Calculated properties

compound & symmetry & case & method & result \\
\hline
ordered Ta₀.₅Nb₀.₅Au₄Ag & P4/mmm, No. 123 & -0.75% uniaxial strain parallel to [001] & rMS-RPBEl & mean density of states in a window of roughly ±0.4 eV centred on EF 0.464 states/eV per atom \\
Ca2 Cr1 O4 & I4/mmm, No. 139 & spin polarization neglected & MS1 & mean density of states in a window of roughly ±0.4 eV centred on EF 0.460 states/eV per atom; energy relative to the FM-initialized state 927.4 meV per Cr atom \\
Os3 Ru1 Ta12 & I4/mmm, No. 139 & - & DFT-r2SCAN & mean density of states in a window of roughly ±0.4 eV centred on EF 0.454 states/eV per atom \\
Hf1 S2 Sn1 Te2 & Imma, No. 74 & +1.2% biaxial strain parallel to (001) & DFT-PBEsol & mean density of states in a window of roughly ±0.4 eV centred on EF 0.335 states/eV per atom; strain energy Es 1.223 meV/atom; half-trace of the in-plane stress tensor (compression negative) 0.629 GPa \\
ZnNi3O4 & Pm-3n & - & DFT-r2SCAN & mean density of states in a window of roughly ±0.4 eV centred on EF 0.275 states/eV per atom \\
La2 Ni1 Pd1 Pt8 & P6/mmm, No. 191 & -2% biaxial strain parallel to (101̄0) & DFT-r2SCAN & mean density of states in a window of roughly ±0.4 eV centred on EF 0.662 states/eV per atom; strain energy Es 14.04 meV/atom; half-trace of the in-plane stress tensor (compression negative) -6.412 GPa \\
O4 Pd1 Pt1 Rb2 & C2, No. 5 & Amm2 site ordering & WC & mean density of states in a window of roughly ±0.4 eV centred on EF 0.698 states/eV per atom \\
NbW2Mo8 & C2/m & - & HSE03 & mean density of states in a window of roughly ±0.4 eV centred on EF 0.433 states/eV per atom \\